Calculated properties

Cs2Sc2NpS6 in C2/m
functional: r2SCAN+rVV10
magnetic moment: 0.0 Bohr magnetons per atom

Cr3CoAs4 in P2/m, no. 10
functional: r2SCAN
magnetic moment: 0.5 Bohr magnetons per atom

NaLiTcBr6 in P-31c, no. 163
functional: r2SCAN+rVV10
magnetic moment: 0.0 Bohr magnetons per atom

La5GdN6 in P1, no. 1
functional: r2SCAN
magnetic moment: 0.6 Bohr magnetons per atom